Computed values

According to r2SCAN+DMFT at 600 K with a fixed double counting, hexagonal Co5Ir [P-62m, No. 189] has a relative resistivity variation (assumed scattering rate 1/τ → 0.1/τ) of 40 %, a DMFT power factor in the paramagnetic state at 600 K of 0.1 μW/(cm K²) and a κe(600 K) from paramagnetic DMFT of 35.0 W/m-K. According to r2SCAN+DMFT at 600 K, tetragonal NdNiO2 [P4/mmm, No. 123] has a relative resistivity variation (assumed scattering rate 1/τ → 0.1/τ) of 88 %. According to r2SCAN+DMFT at 600 K with a fixed double counting, antiperovskite Mn3CuN [Pm-3m] has a relative resistivity variation (assumed scattering rate 1/τ → 0.1/τ) of 1 %, a DMFT power factor in the paramagnetic state at 600 K of 0.0 μW/(cm K²) and a κe(600 K) from paramagnetic DMFT of 6.5 W/m-K. At the r2SCAN+DMFT at 600 K with a fixed double counting level, TiNiSi-type MnCoGe shows a relative resistivity variation (assumed scattering rate 1/τ → 0.1/τ) of 0.00 %, a DMFT power factor in the paramagnetic state at 600 K of 2.1 μW/(cm K²) and a κe(600 K) from paramagnetic DMFT of 6.5 W/m-K. At the r2SCAN+DMFT at 600 K with a fixed double counting level, V7Rh [Im-3m] shows a relative resistivity variation (assumed scattering rate 1/τ → 0.1/τ) of 83 %. At the r2SCAN+DMFT at 600 K with a fixed double counting level, Ho2Fe17C3 [R-3m] shows a relative resistivity variation (assumed scattering rate 1/τ → 0.1/τ) of 6 %, a DMFT power factor in the paramagnetic state at 600 K of 0.0 μW/(cm K²) and a κe(600 K) from paramagnetic DMFT of 13.1 W/m-K. According to r2SCAN+DMFT at 600 K with a fixed double counting, tetragonal Mn2Ga3 [P4/m, No. 83] has a relative resistivity variation (assumed scattering rate 1/τ → 0.1/τ) of 0.00 %, a DMFT power factor in the paramagnetic state at 600 K of 0.0 μW/(cm K²) and a κe(600 K) from paramagnetic DMFT of 7.9 W/m-K. According to r2SCAN+DMFT at 600 K with a fixed double counting, tetragonal MnCoGa [I4mm, No. 107] has a relative resistivity variation (assumed scattering rate 1/τ → 0.1/τ) of 8 %, a DMFT power factor in the paramagnetic state at 600 K of 1.5 μW/(cm K²) and an electronic thermal conductivity at 600 K from DMFT of 8.11 W/m-K. According to r2SCAN+DMFT at 600 K with a fixed double counting, D03-ordered Fe3Al has a relative resistivity variation (assumed scattering rate 1/τ → 0.1/τ) of 8 %, a DMFT power factor in the paramagnetic state at 600 K of 3.8 μW/(cm K²) and a κe(600 K) from paramagnetic DMFT of 6.9 W/m-K. According to r2SCAN+DMFT at 600 K with a fixed double counting, hexagonal Hf2TaMn3 [P63/mmc, No. 194] has a relative resistivity variation (assumed scattering rate 1/τ → 0.1/τ) of 49 %. At the r2SCAN+DMFT at 600 K with J = 0.4 eV and a fixed double counting level, hexagonal HfFeGe [P-62m, No. 189] (j: 0.4, double counting: fixed, bands: r2scan, kelvin: 600) shows a relative resistivity variation (assumed scattering rate 1/τ → 0.1/τ) of 70 %. According to r2SCAN+DMFT at 600 K with a fixed double counting, tetragonal Nd2Mn3CuGe4 [P-4m2, No. 115] has a relative resistivity variation (assumed scattering rate 1/τ → 0.1/τ) of 0.00 %, a DMFT power factor in the paramagnetic state at 600 K of 0.0 μW/(cm K²) and a κe(600 K) from paramagnetic DMFT of 5.6 W/m-K. At the r2SCAN+DMFT at 600 K with a fixed double counting level, hexagonal Fe6Ga2B [P-62m, No. 189] shows a relative resistivity variation (assumed scattering rate 1/τ → 0.1/τ) of 3 %, a DMFT power factor in the paramagnetic state at 600 K of 0.1 μW/(cm K²) and a κe(600 K) from paramagnetic DMFT of 10.6 W/m-K.